Computed values

HfTi2Ag3 (No. 123), at the lattice parameters of HfTi2Zn3; PET-OMat-S (machine-learned potential); lowest Γ-point phonon frequency excluding acoustic modes (imaginary reported as negative) 89.02 cm-1
TaZrS3Te (P3m1); r2SCAN-L; mean density of states in a window of roughly ±0.2 eV centred on EF 0.598 states/eV per atom
zinc metasilicate (No. 2); HSE (remark: doubtful); hole effective mass mh* harmonically averaged over directions 2.324 m0
TaTiSi4 (No. 38); r²SCAN; mean density of states in a window of roughly ±0.2 eV centred on EF 0.408 states/eV per atom; unscreened plasma energy averaged over polarisation directions 4.184 eV; direction-averaged resistivity scaling figure of merit (ρ0λ) 14.17 10⁻¹⁶ Ω m²
AuInS2 (No. 166); mTASK (remark: doubtful); hole effective mass mh* harmonically averaged over directions 0.619 m0
In4LaCd (No. 123); OFR2; mean density of states in a window of roughly ±0.2 eV centred on EF 0.583 states/eV per atom
GaAl3P3Sb (R3m); GGA-PBEsol; electron band mass 0.22 m0
Cs2TaOCl5 (No. 107); HSE; theoretical Eg 4.15 eV
LaAuCdSb2 (P3m1); GGA-PBEsol; lowest Γ-point phonon frequency excluding acoustic modes (imaginary reported as negative) 51.09 cm-1
YZrTaO6 (No. 102); r2SCAN+rVV10; enthalpy of formation -3.59 eV/atom
carbon diselenide (No. 64); r2SCAN+D3(BJ); theoretical minimum direct band gap 2.347 eV
potassium diiodoaurate(I) (No. 194); MS0; electron band mass 0.54 m0